When tetragonal Ti5Rh4Pd in P4/mmm is calculated with PBEsol, the N(E) within ~0.4 eV of EF is 1.144 states/eV per atom.
We ran r2SCAN+D3(BJ)-ATM on a neutral Mg-on-Al antisite (4-fold site) in BaMgAl2Si in Imm2 (25-atom cell) and found that its N(E) within ~0.4 eV of EF is 0.263 states/eV per atom.
We ran HSE06 on tetragonal Ba2Au4AgSi3 in P-4m2 and found that its N(E) within ~0.4 eV of EF is 0.336 states/eV per atom.
We ran r²SCAN on a neutral native S interstitial in trigonal VSnS3Te in P3m1 (supercell size: 24 atoms) and found that its N(E) within ~0.4 eV of EF is 0.304 states/eV per atom, its spin polarisation near the Fermi level is 48.06 %, its total magnetic moment per cell is 7.604 μ_B and its maximum atom-resolved spin moment is 1.921 μ_B.
When Ta replacing Hf (site 4 of 4) in rhombohedral Hf7C3 in R-3m (1 out of 28) is calculated with PBEsol, the N(E) within ~0.4 eV of EF is 0.597 states/eV per atom.
We ran HISS on rhombohedral Ta7NbC8 in R-3m and found that its N(E) within ~0.4 eV of EF is 0.254 states/eV per atom.
We ran r²SCAN on Ga replacing Pd (site 2 of 2) in orthorhombic Pd2Al in Pnma (1 out of 16) and found that its N(E) within ~0.4 eV of EF is 0.265 states/eV per atom.
When a neutral Pt vacancy (next to 8 Ni and 4 Pt) in NiPt in C2/m (32-atom cell) is calculated with r2SCAN+rVV10, the N(E) within ~0.4 eV of EF is 1.032 states/eV per atom, the spin polarisation near the Fermi level is -52.59 %, the total magnetic moment per cell is 18.44 μ_B and the maximum atom-resolved spin moment is 0.986 μ_B.